Computed values

With SG4, we obtain for a (10-11)-oriented trigonal La2Pd6In surface in P-3m1, #164 (11.6 Å film) (remark: doubtful: it includes the strain energy of another functional's geometry) a surface energy σ of 1.23 J m-2.
With PBEsol, we obtain for a (101)-oriented tetragonal VW4Si3 surface in I4/mcm, #140 (8.6 Å film) a surface energy σ of 2.69 J m-2.
With PBEsol, we obtain for the (110) surface of Au2Ag7Ga2 in C2/m (9.3 Å film) a surface energy σ of 0.98 J m-2.
With HSE06, we obtain for a (010)-oriented monoclinic Y2Rh2Zn surface in C2/c, #15 (10.6 Å film) (remark: doubtful: it includes the strain energy of another functional's geometry) a surface energy σ of 1.41 J m-2.
Calculations on the (100) surface of NdCuAl3 in I4mm (6.3 Å film) with MACE-MPA-0 (machine-learned potential) yield a surface energy σ of 1.23 J m-2.
With HSE06, we obtain for a (10-10)-oriented hexagonal ZrAgAl surface in P-62m, #189 (11.7 Å film) (remark: doubtful: it includes the strain energy of another functional's geometry) a surface energy σ of 1.89 J m-2.
Calculations on the (10-10) surface of W2Fe3Si in P63/mmc (8.1 Å film) with r2SCAN (remark: doubtful) yield a surface energy σ of 3.18 J m-2.
With LDA, we obtain for the (001) surface of TaW in P-1 (9.1 Å film) (remark: doubtful: it includes the strain energy of another functional's geometry) a surface energy σ of 3.00 J m-2.
With r2SCAN, we obtain for a (11-20)-oriented rhombohedral La4N2O surface in R-3m, #166 (5.4 Å film) a surface energy σ of 0.92 J m-2.
Calculations on the (11-20) surface of Cs2PbF6 in P-3m1 (12.8 Å film) with r2SCAN+SOC yield a surface energy σ of 0.29 J m-2.
Calculations on the (010) surface of CdZn3S2Se2 in Cm (4.0 Å film) with PBEsol yield a surface energy σ of 0.35 J m-2.
With LDA, we obtain for a (110)-oriented tetragonal Pt5Pd surface in P4/mmm, #123 (5.9 Å film) (remark: doubtful: it includes the strain energy of another functional's geometry) a surface energy σ of 2.60 J m-2.
With r2SCAN, we obtain for a (100)-oriented orthorhombic BaSr2O3 surface in Immm, #71 (7.4 Å film) a surface energy σ of 1.02 J m-2.
With PBEsol, we obtain for a (010)-oriented orthorhombic MnFe5Co2 surface in Cmm2, #35 (7.9 Å film) (remark: doubtful) a surface energy σ of 2.76 J m-2.
Calculations on a (100)-oriented tetragonal Ba2HfS2Se2 surface in I4/mmm, #139 (7.4 Å film) with PET-OMat-S (machine-learned potential) yield a surface energy σ of 0.52 J m-2.
With r2SCAN, we obtain for the (110) surface of Ru4RhAl5 in P4/mmm (8.4 Å film) a surface energy σ of 2.40 J m-2.
With AM05, we obtain for a (100)-oriented tetragonal PtPb2 surface in I4/mcm, #140 (10.5 Å film) a surface energy σ of 0.56 J m-2.
Calculations on a (001)-oriented orthorhombic AgCu surface in Cmmm, #65 (9.6 Å film) with PBEsol yield a surface energy σ of 1.45 J m-2.
Calculations on the (100) surface of YRuSi in P4/nmm (10.4 Å film) with PET-OMAD-S (machine-learned potential) yield a surface energy σ of 1.74 J m-2.
With r2SCAN, we obtain for a (10-10)-oriented hexagonal Nb2PtGa3 surface in P6_3/mmc, #194 (13.4 Å film) a surface energy σ of 1.72 J m-2.
Calculations on a (100)-oriented monoclinic Ca2Ir2Al3 surface in C2/m, #12 (9.4 Å film) with LDA (remark: doubtful: it includes the strain energy of another functional's geometry) yield a surface energy σ of 1.47 J m-2.
Calculations on the (010) surface of LuYO4 in Cm (3.6 Å film) with PBEsol yield a surface energy σ of 1.28 J m-2.
Calculations on a (11-20)-oriented rhombohedral Sc6ReO12 surface in R-3, #148 (9.2 Å film) with PBEsol yield a surface energy σ of 1.21 J m-2.
With r2SCAN+D3(BJ), we obtain for the (11-20) surface of Mg2Pd3Sb in P-3m1 (6.8 Å film) a surface energy σ of 1.26 J m-2.
With PBEsol, we obtain for the (10-10) surface of Nb6CN2 in P-31m (4.6 Å film) a surface energy σ of 2.85 J m-2.
With PET-MAD-S 1.6 (machine-learned potential), we obtain for a (010)-oriented orthorhombic SrPd2Al surface in Pmmn, #59 (6.9 Å film) a surface energy σ of 1.16 J m-2.
With PET-OMat-S (machine-learned potential), we obtain for the (010) surface of Sn2Ge3SeTe4 in Imm2 (12.0 Å film) a surface energy σ of 0.08 J m-2.
With MEAM (force field), we obtain for a (0001)-oriented hexagonal VPd3 surface in P6_3/mmc, #194 (6.6 Å film) a surface energy σ of 1.82 J m-2.
With HSEsol, we obtain for a (10-10)-oriented hexagonal Co2Pd surface in P-62m, #189 (3.9 Å film) (remark: doubtful: it includes the strain energy of another functional's geometry) a surface energy σ of 1.77 J m-2.
With r2SCAN+rVV10, we obtain for the (001) surface of Pt4Ag in C2/m (6.0 Å film) (remark: doubtful: it includes the strain energy of another functional's geometry) a surface energy σ of 2.20 J m-2.
With PBEsol, we obtain for a (110)-oriented tetragonal Sc4ZrPd5 surface in P4/mmm, #123 (4.6 Å film) a surface energy σ of 1.32 J m-2.
With r2SCAN, we obtain for a (010)-oriented monoclinic TlHfS2F surface in P2_1/m, #11 (12.7 Å film) a surface energy σ of 0.53 J m-2.